DFT results

When a (110)-oriented surface of cesium arsenide (Cs3As7) (F-43m) is calculated with DFT-r2SCAN (remark: perhaps lowered by a distortion), the surface formation energy is 0.0 J m⁻².
We ran DFT-r2SCAN on the (111) surface of Ta24Os5Au3 (Im-3) and found that its surface formation energy is 3.0 J m⁻².
When a (110)-oriented surface of lithium tantalum nitride (LiTa3N4) (Pnnm) is calculated with DFT-r2SCAN, the surface formation energy is 2.3 J m⁻².
We ran DFT-r2SCAN on LiBrF4(001) (P4/nmm) and found that its surface formation energy is 0.0 J m⁻².